Calculated properties

With LDA, we obtain for Al2Ga2P2AsSb (space group Pmm2, orthorhombic) (remark: without LO-TO splitting) a top zone-centre optical mode of 418 1/cm.
With r2SCAN, we obtain for RhAsSe (space group P213, cubic) (biaxial ε∥ = +0.75%, (111) plane) (remark: without LO-TO splitting) a top zone-centre optical mode of 271 1/cm.